First-principles data

We ran LDA on WMoN₂ (space group P6₃/mmc, No. 194) and found that its volume is 9.7 Å³ per atom.
When Ge₄TeSe₃ (space group R3m, No. 160) is calculated with optB88-vdW, the formation energy is -0.24 eV per atom.
When Ga₄SeS₃ (space group Cm, No. 8) is calculated with PBE0@PBE, the calculated smallest direct gap is 2.907 eV.
When Pt₂SSe₂Te (space group Pm, No. 6) is calculated with PBE+D3(BJ), the lattice constant a is 4.927 Å, the lattice constant b is 3.795 Å and the lattice constant c is 6.562 Å.